Q: What does DFT (PBE) give for the (11-20) ordered Mg<sub>0.75</sub>Zn<sub>0.25</sub>O surface (R-3m, #166) (4.5 Å thin film)?
A: The surface energy per unit area is 2.03 J/m2.

Q: What does DFT (PBEsol) give for a neutral missing oxygen atom (VO) (next to 3 Al) in GaAlO<sub>3</sub> (Cm, #8) (simulation box of 30 atoms)?
A: The average nearest-neighbor outward relaxation at the defect site is -0.019 angstrom and the displacement d<sub>max</sub> of the most displaced host atom is 0.190 angstrom.

Task: estimate the DFT (r2SCAN) result for the (010) α-tin monosulfide surface (8.0 Å thin film).
Answer: IP 5.24 eV
Experimentally, SnS (Pnma) has an ionisation energy of 4.71 eV (single crystal, 300 K, XPS).

Q: What does DFT (PBEsol) give for neutral interstitial selenium (Se<sub>i</sub>) in stannite Cu<sub>2</sub>HgSnSe<sub>4</sub> (simulation box of 32 atoms)?
A: The displacement d<sub>max</sub> of the most displaced host atom is 1.359 angstrom.

Q: What does PW91 give for the (10-10) germanium telluride surface (P6<sub>3</sub>/mmc, #194) (14.7 Å thin film)?
A: The workfunction is 4.27 eV.
In the lab, GeTe (R3m) shows a work function of 4.8 eV (2e+20 carriers per cm³, p-type, from Al-Al2O3-GeTe junction, tunnelling).

Task: estimate the DFT (PBEsol) result for the (100) FeB-type hafnium monosilicide surface (17.2 Å thin film).
Answer: workfunction 2.48 eV

Q: What does PBE+D3 give for In<sub>5</sub>GaP<sub>2</sub>As<sub>4</sub> (Pm, #6) (remark: doubtful: it includes the strain energy of another functional's geometry)?
A: The formation energy per atom is -0.25 eV per atom.

Task: estimate the DFT (PBEsol) result for the (100) anti-K2NiF4-type Ca<sub>4</sub>As<sub>2</sub>O surface (6.7 Å thin film).
Answer: surface energy per unit area 1.04 J/m2

Task: estimate the DFT (PBEsol) result for ellisite (Tl<sub>3</sub>AsS<sub>3</sub>).
Answer: maximum zone-centre vibrational frequency of the computational cell 342.1 1/cm

Task: estimate the DFT (PBE) result for Ag<sub>2</sub>As<sub>2</sub>S<sub>3</sub>TeSe<sub>2</sub> (Cm, #8).
Answer: ρ<sub>calc</sub> 4.362 g/cm³, average nearest-neighbor distance ⟨d<sub>NN</sub>⟩ 2.427 angstrom, lattice parameter a 10.37 angstrom, length of lattice vector b 8.171 angstrom, length of lattice vector c 8.099 angstrom and interaxial angle β in the conventional cell 124.0 deg

Q: What does DFT (r2SCAN) give for Cu5SbAsO10 (P1)?
A: The ρ<sub>calc</sub> is 5.536 g/cm³, the average nearest-neighbor distance ⟨d<sub>NN</sub>⟩ is 1.829 angstrom, the lattice parameter a is 5.210 angstrom, the length of lattice vector b is 6.254 angstrom, the length of lattice vector c is 6.401 angstrom and the mean interatomic distance between arsenic and its 4 nearest neighbouring atoms is 1.704 angstrom.

Q: What does AM05 give for the (11-20) InCu<sub>2</sub>Sb surface (P-6m2, #187) (12.6 Å thin film)?
A: The surface energy per unit area is 1.01 J/m2.

Task: estimate the PET-OMat-S (machine-learned potential) result for ZnSiSb<sub>2</sub> (P3m1, #156).
Answer: V/N 28.7 A^3/atom

Q: What does DFT (r2SCAN) give for a film, in (11-20) orientation, of AlCu (ca. 8 Å thick)?
A: The DOS within ~0.2 eV of E<sub>F</sub> is 0.345 states/eV per atom.

Q: What does DFT (PBE) give for InGaMgO<sub>4</sub> (R3m, #160)?
A: The V/N is 12.1 A^3/atom.

Task: estimate the optB88-vdW result for Cd<sub>3</sub>F<sub>2</sub>BrCl<sub>3</sub> (Fmm2, #42).
Answer: m<sub>e</sub>* 0.31 m0

Task: estimate the bond-order (force field) result for ordered CdTe<sub>0.5</sub>Se<sub>0.5</sub> (P-4m2, #115).
Answer: maximum zone-centre vibrational frequency of the computational cell 218.4 1/cm and ΔE<sub>mix</sub> vs. F-43m CdSe and F-43m CdTe 8.488 meV per atom

Q: What does DFT (PBEsol) give for Pt2GeSi (Pmn21)?
A: The formation energy per atom is -0.61 eV per atom.

Task: estimate the DFT (PBEsol) result for a neutral Ge vacancy in a sheet of GeSb2SeTe3 (28-atom cell) (remark: doubtful).
Answer: total spin magnetic moment of the cell 0.226 μ_B and largest local magnetic moment (spin contribution) 0.040 μ_B

Q: What does DFT (PBEsol) give for a neutral missing silicon atom (VSi) (next to 3 Nb, 5 Si and 2 W) in NbWSi<sub>4</sub> (Cmmm, #65) (simulation box of 36 atoms)?
A: The DOS within ~0.4 eV of E<sub>F</sub> is 0.357 states/eV per atom.

Task: estimate the PBE+D3(BJ) result for a sheet of TiSnS4 (C2/m) (1 layer).
Answer: cleavage energy 0.39 J/m2

Task: estimate the DFT (PBEsol) result for the (110) surface of Co (Fm-3m) (4.9 Å film).
Answer: net magnetization 1.75 Bohr magnetons per atom

Q: What does WC give for K (Im-3m)?
A: The DOS within ~0.4 eV of E<sub>F</sub> is 0.759 states/eV per atom.

Q: What does DFT (PBEsol) give for the (10-10) surface of CoAl (R-3m) (6.2 Å film)?
A: The net magnetization is 0.32 Bohr magnetons per atom.

Q: What does vdW-DF-cx give for zinc incorporated on the iron sublattice (ZnFe) (site 1 of 2) in Fe<sub>2</sub>CoPt<sub>2</sub>Ni<sub>3</sub> (C2/m, #12) (Zn doping level: 25%)?
A: The DOS within ~0.4 eV of E<sub>F</sub> is 0.952 states/eV per atom, the spin polarisation in the vicinity of the Fermi level is -49.30 %, the total spin magnetic moment of the cell is 16.72 μ_B and the largest local magnetic moment (spin contribution) is 2.946 μ_B.

Task: estimate the DFT (PBEsol) result for CrSnO<sub>4</sub> (Cmmm, #65).
Answer: lowest zone-center optical phonon frequency (negative if imaginary) 120.6 1/cm

Task: estimate the DFT (r2SCAN) result for RbFe2Bi2 (I4/mmm).
Answer: DOS within ~0.4 eV of E<sub>F</sub> 0.450 states/eV per atom, spin polarisation in the vicinity of the Fermi level -22.65 % and largest local magnetic moment (spin contribution) 2.711 μ_B

Task: estimate the DFT (PBEsol) result for InBi (P4/nmm).
Answer: lattice parameter a 4.888 angstrom, length of lattice vector c 4.865 angstrom, ρ<sub>calc</sub> 9.252 g/cm³, average nearest-neighbor distance ⟨d<sub>NN</sub>⟩ 3.120 angstrom and smallest interatomic separation 3.120 angstrom
Experimentally, it has a = 5, c = 4.77 Å (PH4I type (B10)).

Task: estimate the hybrid DFT (HSE06) result for the (11-20) ordered In<sub>0.5</sub>Ga<sub>0.5</sub>As surface (P3m1, #156) (4.1 Å thin film).
Answer: calculated smallest valence-to-conduction band gap at the same k-point 2.445 eV
Measurements on In0.5Ga0.5As (alloy, F-43m) find a band gap of 0.72 eV (polycrystal, 300 K, direct, n = 5e16 to 2.5e18 cm-3, photoconductivity).

Q: What does optB86b-vdW give for Sn substituting for Al in AlN (Fm-3m) (1 in 16) (remark: doubtful: the moment doesn't fit the electron count, so bands are partly filled on this k-mesh)?
A: The calculated largest energy gap near the Fermi level is 2.610 eV and the calculated HOMO-LUMO gap is 0.000 eV.
Measurements on undoped AlN (2H, P63mc) find a band gap of 6.05 eV (direct).

Q: What does B3LYP give for Sn<sub>3</sub>PbSe<sub>4</sub> (Pm-3m, #221) (remark: doubtful: it includes the strain energy of another functional's geometry)?
A: The ΔE<sub>mix</sub> vs. Fm-3m PbSe and Fm-3m SnSe is 1.857 meV per atom.

Task: estimate the DFT-LDA result for the (100) titanium monosilicide surface (Cmmm, #65) (10.9 Å thin film) (remark: doubtful).
Answer: DOS within ~0.2 eV of E<sub>F</sub> 0.648 states/eV per atom